Calculated properties

Ta2Se3S2 (C2/m) by SCAN (remark: doubtful: it includes the strain energy of another functional's geometry) → energy of mixing ΔE_mix (reference states: Ta2S5 and Ta2Se5, both in space group C2/m) -15.29 meV per atom